We ran r²SCAN+rVV10 on ZnIr2Se4 in Fd-3m, #227 and found that its bulk modulus B_0 is 105 GPa.

We ran DFT-r2SCAN on Li8TaO6 in P-1, #2 and found that its bulk modulus B_0 is 106 GPa.

We ran DFT-PBEsol on PtGeTe in Pca2_1, #29 and found that its bulk modulus B_0 is 125 GPa.

We ran DFT-PBEsol on CsNb6S8 in P-6 and found that its bulk modulus B_0 is 112 GPa.

We ran r²SCAN+U on Cu2HgO4 in I4_1/a, #88 and found that its bulk modulus B_0 is 142 GPa.

When BaPbV2O7 in P2_1/c, #14 is calculated with r²SCAN+rVV10, the bulk modulus B_0 is 46 GPa.

When Li3Zr3Rh3Sn2Si in Imm2 is calculated with r²SCAN+rVV10, the bulk modulus B_0 is 142 GPa.

When LiBC in P63/mmc is calculated with DFT-r2SCAN, the bulk modulus B_0 is 159 GPa.